PtAl [P213], free-standing wire, 1.46 nm across and running along [111],, 98 atoms/cell, cell formula Al49Pt49, 300 K, I ∥ wire axis; RPBE on rescaled r²SCAN geometries (remark: not checked against measurements; the k-mesh may miscount a channel); ballistic-limit conductance (chemical potential shift Δμ = -0.2 eV) 7.36 G₀; ballistic-limit conductance (chemical potential shift Δμ = -0.1 eV) 7.25 G₀; ballistic-limit conductance (chemical potential shift Δμ = +0.1 eV) 6.42 G₀; ballistic-limit conductance (chemical potential shift Δμ = +0.2 eV) 7.18 G₀
platinum silicide [Pnma], free-standing wire, 0.86 nm across and running along [010],, 14 atoms/cell, cell formula Pt7Si7, 300 K, I ∥ wire axis; DFT (r2SCAN) (remark: not checked against measurements; partly reconstructed from the ideal cut); ballistic conductance 3.14 G₀; G_ballistic/A 0.415 ×10¹⁵ S/m²; ballistic conductance per area normalized to the bulk value 0.967; CRTA conductivity divided by the bulk value at identical τ 0.546